Calculated properties

Within G0W0@ωB97X-D3(BJ)//ωB97X-D3(BJ), gaseous CrO2(OH)(OiPr) (name: hydroxo(isopropoxo)dioxochromium) (remark: not checked against measurements) is found to have an electron binding energy of occupied level 19, numbered downward from the highest with degenerate levels taken together of 23.0 eV, an electron binding energy of occupied level 20, numbered downward from the highest with degenerate levels taken together of 25.0 eV, an electron binding energy of occupied level 21, numbered downward from the highest with degenerate levels taken together of 28.8 eV and an electron binding energy of occupied level 22, numbered downward from the highest with degenerate levels taken together of 31.0 eV.
gaseous Ir(C5Me5) (name: (pentamethylcyclopentadienyl)iridium) was studied in G0W0@ωB97X-D3(BJ)//ωB97X-D3(BJ) (remark: not checked against measurements; a ground state's spin is unsure), where its electron binding energy of occupied level 19, numbered downward from the highest with degenerate levels taken together equals 15.2 eV, its electron binding energy of occupied level 20, numbered downward from the highest with degenerate levels taken together equals 15.6 eV, its electron binding energy of occupied level 21, numbered downward from the highest with degenerate levels taken together equals 17.0 eV, its electron binding energy of occupied level 22, numbered downward from the highest with degenerate levels taken together equals 20.2 eV, its electron binding energy of occupied level 23, numbered downward from the highest with degenerate levels taken together equals 22.9 eV and its electron binding energy of occupied level 24, numbered downward from the highest with degenerate levels taken together equals 23.0 eV.
Within G0W0@ωB97X-D3(BJ)//ωB97X-D3(BJ), gaseous TaF4(OSiMe3) (name: tetrafluoro(trimethylsiloxo)tantalum) (remark: not checked against measurements) is found to have an electron binding energy of occupied level 19, numbered downward from the highest with degenerate levels taken together of 22.7 eV, an electron binding energy of occupied level 20, numbered downward from the highest with degenerate levels taken together of 23.6 eV, an electron binding energy of occupied level 21, numbered downward from the highest with degenerate levels taken together of 30.8 eV, an electron binding energy of occupied level 22, numbered downward from the highest with degenerate levels taken together of 35.9 eV and an electron binding energy of occupied level 23, numbered downward from the highest with degenerate levels taken together of 36.6 eV.
Within G0W0@ωB97X-D3(BJ)//ωB97X-D3(BJ), gaseous NiCl(NH2) (name: amidochloronickel) (remark: not checked against measurements) is found to have an electron binding energy of occupied level 19, numbered downward from the highest with degenerate levels taken together of 17.1 eV, an electron binding energy of occupied level 20, numbered downward from the highest with degenerate levels taken together of 23.8 eV and an electron binding energy of occupied level 21, numbered downward from the highest with degenerate levels taken together of 26.7 eV.
Within G0W0@ωB97X-D3(BJ)//ωB97X-D3(BJ), gaseous TaCl3(OtBu) (name: (tert-butoxo)trichlorotantalum) (remark: not checked against measurements) is found to have an electron binding energy of occupied level 19, numbered downward from the highest with degenerate levels taken together of 23.1 eV, an electron binding energy of occupied level 20, numbered downward from the highest with degenerate levels taken together of 24.3 eV, an electron binding energy of occupied level 21, numbered downward from the highest with degenerate levels taken together of 24.5 eV, an electron binding energy of occupied level 22, numbered downward from the highest with degenerate levels taken together of 25.0 eV, an electron binding energy of occupied level 23, numbered downward from the highest with degenerate levels taken together of 25.1 eV and an electron binding energy of occupied level 24, numbered downward from the highest with degenerate levels taken together of 31.1 eV.
gaseous Pt(CO)2(NMe3) (name: dicarbonyl(trimethylamine)platinum) was studied in G0W0@ωB97X-D3(BJ)//ωB97X-D3(BJ) (remark: not checked against measurements), where its electron binding energy of occupied level 19, numbered downward from the highest with degenerate levels taken together equals 29.5 eV and its electron binding energy of occupied level 20, numbered downward from the highest with degenerate levels taken together equals 33.9 eV.
gaseous Co(SiCl3)(CO)2 (name: dicarbonyl(trichlorosilyl)cobalt) was studied in G0W0@ωB97X-D3(BJ)//ωB97X-D3(BJ) (remark: not checked against measurements; a ground state's spin is unsure), where its electron binding energy of occupied level 19, numbered downward from the highest with degenerate levels taken together equals 13.0 eV, its electron binding energy of occupied level 20, numbered downward from the highest with degenerate levels taken together equals 13.1 eV, its electron binding energy of occupied level 21, numbered downward from the highest with degenerate levels taken together equals 13.9 eV, its electron binding energy of occupied level 22, numbered downward from the highest with degenerate levels taken together equals 13.9 eV, its electron binding energy of occupied level 23, numbered downward from the highest with degenerate levels taken together equals 14.0 eV and its electron binding energy of occupied level 24, numbered downward from the highest with degenerate levels taken together equals 15.7 eV.
gaseous Ru(allyl)Br(CO) (name: (allyl)bromo(carbonyl)ruthenium) was studied in G0W0@ωB97X-D3(BJ)//ωB97X-D3(BJ) (remark: not checked against measurements), where its electron binding energy of occupied level 19, numbered downward from the highest with degenerate levels taken together equals 26.2 eV and its electron binding energy of occupied level 20, numbered downward from the highest with degenerate levels taken together equals 34.5 eV.
Within G0W0@ωB97X-D3(BJ)//ωB97X-D3(BJ), gaseous MoCpMe(CO) (name: carbonyl(cyclopentadienyl)(methyl)molybdenum) (remark: not checked against measurements; a ground state's spin is unsure) is found to have an electron binding energy of occupied level 19, numbered downward from the highest with degenerate levels taken together of 18.1 eV, an electron binding energy of occupied level 20, numbered downward from the highest with degenerate levels taken together of 18.5 eV, an electron binding energy of occupied level 21, numbered downward from the highest with degenerate levels taken together of 20.8 eV, an electron binding energy of occupied level 22, numbered downward from the highest with degenerate levels taken together of 23.0 eV, an electron binding energy of occupied level 23, numbered downward from the highest with degenerate levels taken together of 27.4 eV and an electron binding energy of occupied level 24, numbered downward from the highest with degenerate levels taken together of 33.5 eV.
Within G0W0@ωB97X-D3(BJ)//ωB97X-D3(BJ), gaseous MoO(Me-amd) (name: (N,N'-dimethylacetamidinato)oxomolybdenum) (remark: not checked against measurements) is found to have an electron binding energy of occupied level 19, numbered downward from the highest with degenerate levels taken together of 16.2 eV, an electron binding energy of occupied level 20, numbered downward from the highest with degenerate levels taken together of 16.8 eV, an electron binding energy of occupied level 21, numbered downward from the highest with degenerate levels taken together of 17.8 eV, an electron binding energy of occupied level 22, numbered downward from the highest with degenerate levels taken together of 21.7 eV, an electron binding energy of occupied level 23, numbered downward from the highest with degenerate levels taken together of 23.5 eV and an electron binding energy of occupied level 24, numbered downward from the highest with degenerate levels taken together of 24.3 eV.